- A-La$_{2}$O$_{3}$, bismuth substitutional on lanthanum, charge +2, on the O site with 4 La at 2.37 to 2.45 Å: DFT (r2SCAN) (remark: such values missed their lab check, which had only other elements) initial-state La 3d BE shift vs. pristine bulk (one atom, 2.6 Å from defect center) 0.20 eV, La 3d binding-energy shift from the defect-free crystal in the initial-state approximation (average of 2 atoms 2.7 Å from the defect center) 0.20 eV, initial-state La 3d BE shift vs. pristine bulk (one atom, 4.2 Å from defect center) 0.15 eV, La 3d binding-energy shift from the defect-free crystal in the initial-state approximation (average of 2 atoms 4.3 Å from the defect center) 0.41 eV